Computed values

the reaction HfF2Cl2(g) + e⁻ → HfFCl2⁻(g) + F(g) was studied in r²SCAN-D4//ωB97X-D3(BJ) (remark: not checked against measurements), where its reaction threshold energy from thermochemistry at 0 K equals 5.78 eV.
Within r²SCAN-D4//ωB97X-D3(BJ), the gas-phase dissociative ionization e⁻ + MnI → Mn + I⁺ + 2 e⁻ (remark: not checked against measurements; includes a large, rough spin-orbit shift) is found to have a reaction threshold energy from thermochemistry at 0 K of 13.19 eV.